First-principles data

ThBe2N2 (space group P-3m1), (11-22)-oriented surface by r2SCAN → specific surface energy 1.5 J/m2
PaLiO3 (space group R-3m), (0001)-oriented surface by r2SCAN+rVV10 → specific surface energy 0.8 J/m2
Au2Th (space group P6/mmm), (10-11)-oriented surface by r2SCAN → specific surface energy 1.1 J/m2
Mg4La3Ge4 (space group Immm), (001)-oriented surface by r2SCAN → specific surface energy 0.9 J/m2
GaAcO3 (space group R-3c), (10-11) surface by r2SCAN → specific surface energy 1.5 J/m2
PtCsGe2Sb (space group I4mm), (001)-oriented surface, another cut by r2SCAN+rVV10 → specific surface energy 0.5 J/m2
PaO2F (space group P-3m1), (0001)-oriented surface by PBE → specific surface energy 0.4 J/m2
Hf3ThSb (space group Cmcm), (010)-oriented surface by r2SCAN+rVV10 → specific surface energy 0.7 J/m2